Calculated properties

SiH3CH3* → SiH2CH3* + H* on the Si-terminated CoSi2(111) surface with 1.3 iPr-amd/nm² preadsorbed, 1.49 nm² cell, iPr-amd: N,N'-diisopropylacetamidinate
functional: rev-vdW-DF2
remark: this method missed its lab check on clean surfaces' barriers; the clean surface's cell may differ in width; it binds differently on the clean surface
TS energy shift, covered minus clean surface, gas-referenced: 0.32 eV

ordered AlSb0.5As0.5 (P-4m2, No. 115), W at an interstitial site (W_i), ordered compound, μi set to the pure elements
functional: HSE06
remark: a lower state may be missing; a hybrid suits this metal reservoir poorly; not checked against measurements
defect formation energy at mid-gap: 3.66 eV
equilibrium charge state for a mid-gap Fermi level: 1 e
formation energy at the VBM for charge state +2: 2.75 eV
formation energy at the VBM for charge state +1: 2.99 eV
formation energy at the VBM for charge state 0: 3.88 eV

ZnO (space group P6_3mc) doped with 5.9×10²⁰ cm⁻³ of Lu replacing 1.39% of the Zn atoms, periodic dopants in the neutral charge state, lattice vectors of the r2SCAN-relaxed undoped host, spin-orbit effects omitted
functional: r²SCAN
remark: not checked against measurements
rigid-band Fermi level above the CBM of the pristine host at the same electron density: 0.869 eV
DOS at the Fermi level in the rigid-band approximation (undoped host, same electron density): 1.4e+21 per eV per cm³

CH3C(O)2CHC(CH)O adsorbed on Ir(100)
functional: optB88-vdW//rev-vdW-DF2
remark: the same calculation in rev-vdW-DF2 missed its lab check
ΔE_form with CH4, H2O and H2 gases as the energy reference: 4.73 eV

amorphous oxide of In and Ga in the atomic ratio 1:5, O atom (bonded to 3 Ga; 3.32 Å from the defect) at an O vacancy (charge 0; the missing O was bonded to 2 In and 2 Ga; nearest metals Ga at 1.0 Å, Ga at 2.2 Å, In at 2.2 Å, In at 2.8 Å and Ga at 3.2 Å)
functional: r²SCAN
remark: not checked against measurements; a learned potential made the glass; with the core hole its sign may differ
ΔEB(O 1s, initial state) with respect to the pristine-film O average: 0.10 eV
O 1s BE shift (initial state only, same atom, defective minus pristine): -0.34 eV

Ru (P63/mmc, No. 194), (0001) cleavage with Zn replacing Ru atoms at the fracture plane, 1 Zn per 4 primitive in-plane unit cells (planar density 3.95 × 10¹⁴ cm⁻²), electrically neutral cell, fracture plane between layers initially 2.13 Å apart
functional: r²SCAN
remark: not checked against measurements; r2SCAN probably overstates the clean faces' magnetism
Griffith work of fracture after relaxation (both fracture surfaces together): 4.92 J/m²

Ti (P63/mmc, No. 194)
functional: r²SCAN
bulk DOS at the Fermi level: 0.801 states/(eV atom)

Sn substituting for Si at the (131) twin boundary in C54 TiSi2, 2.74 solute atoms per nm², with a the shortest axis and c the longest
functional: LAK + Landauer transport
remark: the same calculation in r2SCAN missed its lab check on pure metals' clean boundaries; may not be converged
additional specific resistance due to the solute: -0.21 fΩ m²
area-specific resistance: 1.70 fΩ m²
⟨R⟩, average electron reflection probability: 51.7 %
Landauer conductance per unit area: 0.3037 ×10¹⁵ S/m²

ordered Hf0.5Zr0.5O2 (Pc, No. 7), Ta dopant on a Hf site (TaHf), polar orthorhombic phase, Hf and Zr in alternate (001) planes, charge -2, spin 1/2, about C1 symmetry, nucleus: Zr with 7 O at 2.04 to 2.25 Å, 3.4 Å from the atom with the most spin
functional: HSE06
remark: hardly checked against measurements for such a metal; this charge is never the stable one; the isotropic part is numerically unsure by about 3 MHz; the isotropic part lacks core polarization
a_iso(⁹¹Zr): -14.8 MHz

monoclinic HfO2 (P21/c, No. 14), complex formed by a S dopant on an O site and a C dopant on an O site (SO–CO), charge -1, spin 1/2, on the O site with 4 Hf at a mean 2.20 Å and the O site with 3 Hf at a mean 2.08 Å, about C1 symmetry, nucleus: Hf with 6 O at 2.09 to 2.21 Å and 1 S at 2.42 Å, 4.55 Å from the atom with the most spin
functional: HSE06
remark: this charge is never the stable one; the isotropic part lacks core polarization
isotropic component of the ¹⁷⁷Hf hyperfine tensor: 71.9 MHz
¹⁷⁷Hf anisotropic hyperfine parameter b (A∥ = a + 2b): 5.39 MHz

an O vacancy with added 2 F near the interface of amorphous HfO2 on amorphous SiO2 (model 2), 1.0 Å into the amorphous HfO2 from interface 1
functional: HSE06
remark: one site in one model; shallow levels aren't counted
q for E_VBM ≤ EF ≤ E_CBM in a-HfO2: 0.00 e

AlBrCl adsorbed on Al-terminated D023-ZrAl3(110)
functional: rev-vdW-DF2
remark: this method missed its lab check
ΔEf [Al(s), HBr(g), HCl(g), H2(g) reference]: -3.48 eV